Calculated properties

With DFT (r2SCAN), we obtain for B₂Co₅Ta₃ [#127] (remark: may be too low, without LO-TO splitting) a highest phonon frequency of 626 cm-1. With r²SCAN+U, we obtain for GaLa₂MnO₆ [#14] a vibrational free energy (50 K) of 58 meV/atom, a vibrational free energy (100 K) of 56 meV/atom, a vibrational free energy (200 K) of 46 meV/atom, a vibrational free energy (298 K) of 27 meV/atom, a vibrational free energy (600 K) of -67 meV/atom and a vibrational free energy (1000 K) of -249 meV/atom. Calculations on holes in CInTi₂ MAX phase with r²SCAN+SOC (remark: The undoped crystal's own electrons and holes change the coefficient by 10 μV/K or more up to 10²¹ per cm³ at 300 K, up to 10²¹ at 600 K and up to 10²¹ at 900 K, and the second set's often at heavier doping and lower temperature too. Those values hang on the overlap, and on giving electrons and holes the same relaxation time. r2SCAN can close a real gap. HSE06 gives these bands no gap) yield a Seebeck coefficient at 900 K (doping 1e+18 per cm³) of 19 μV/K, a Seebeck coefficient at 900 K (doping 1e+19 per cm³) of 19 μV/K, a Seebeck coefficient at 900 K (doping 1e+20 per cm³) of 19 μV/K and a Seebeck coefficient at 900 K (doping 1e+21 per cm³) of 20 μV/K. With DFT (r2SCAN), we obtain for CdEr₂S₄ [#227] a rms displacement along one axis at 298 K (Er) of 0.096 Å, a rms displacement along one axis at 298 K (Cd) of 0.108 Å and a rms displacement along one axis at 298 K (S) of 0.097 Å. Calculations on O₄TaV [#109] with r²SCAN+U yield a rms displacement along one axis at 298 K (Ta) of 0.063 Å, a rms displacement along one axis at 298 K (V) of 0.063 Å and a rms displacement along one axis at 298 K (O) of 0.075 Å. Calculations on holes in B₂F₈Mg [#12] with r²SCAN+SOC (remark: The holes are so heavy that they may hop rather than move in bands, which the calculation assumes) yield a Seebeck coefficient at 300 K (doping 1e+18 per cm³) of 796 μV/K, a Seebeck coefficient at 300 K (doping 1e+19 per cm³) of 598 μV/K, a Seebeck coefficient at 300 K (doping 1e+20 per cm³) of 400 μV/K and a Seebeck coefficient at 300 K (doping 1e+21 per cm³) of 200 μV/K. Calculations on Cr2Se3S [P3m1] (at 600 K) with r²SCAN+rVV10 yield a lattice thermal conductivity within one 100 nm grain (a) of 12 W/(m K), a lattice thermal conductivity within one 100 nm grain (b) of 12 W/(m K) and a lattice thermal conductivity within one 100 nm grain (c) of 0.38 W/(m K). Calculations on InO₄V [#141] with DFT (r2SCAN) yield an electronic permittivity of 4.44, an ionic permittivity of 15.8, a refractive index of 2.11, a birefringence of 0.137, a reflectance below the gap of 0.127 and an electronic polarisability of 9.36 Å³ per formula unit. With HSE06+SOC, we obtain for n-type conduction in SSeZn₂ [#156] a highest power factor over relaxation time (300 K) of 1.7 ×10¹⁰ W/(m K² s), a highest power factor over relaxation time (600 K) of 4.7 ×10¹⁰ W/(m K² s) and a highest power factor over relaxation time (900 K) of 8.4 ×10¹⁰ W/(m K² s). Calculations on CuLa₃Mg₃Pt₂ [#189] with PBEsol+SOC yield a superconducting gap of 0.10 meV, a London penetration depth of 78 nm, a coherence length of 450 nm, a Sommerfeld coefficient with phonon enhancement of 25 mJ/(K² mol of formula units), a states of both spins at Fermi level of 0.79 per eV per atom and a plasma energy of 3.1 eV. With r²SCAN+rVV10, we obtain for Ag₃CsHo₂Te₅ [#63] (for T = 300 K) a lattice thermal conductivity of 0.73 W/(m K), an isotopically pure lattice thermal conductivity of 0.73 W/(m K), a lattice thermal conductivity in 100 nm grains of 0.57 W/(m K), a lattice thermal diffusivity of 0.55 mm²/s, an isochoric heat capacity of 1.33 MJ/(m³ K) and a heat capacity weighted anharmonic linewidth percent of frequency of 5.5. Calculations on Cu₂Ga₂Se₃Te [#5] with DFT (r2SCAN) (remark: without LO-TO splitting) yield a top optical phonon of 238 cm⁻¹. With DFT (r2SCAN), we obtain for BaSn₃ [#194] (remark: In frozen waves, with the same functional and other k-points, the mode nearest to the one at 146 cm⁻¹ lies at 132, so that frequency is doubtful) a percent change of axes for 1 percent of volume (a) of 0.38 and a percent change of axes for 1 percent of volume (c) of 0.23. Calculations on HfN₄Zr₂ [#63] with DFT (r2SCAN) yield a cohesive energy with spin-orbit coupling of 6.96 eV/atom. With r²SCAN+U, we obtain for Ag₃F₈Mn [#148] a mean phonon frequency of 235 cm-1, a Debye temperature of the mean phonon frequency of 451 K, a widest phonon gap of 66 cm-1, a zero point energy of 43.7 meV/atom and an isochoric specific heat at 298 K of 0.491 J/(g K). With DFT (r2SCAN), we obtain for Ba₂CrO₅ [#12] a hole Frohlich coupling of 7.56 and a mean longitudinal polar phonon of 33 meV.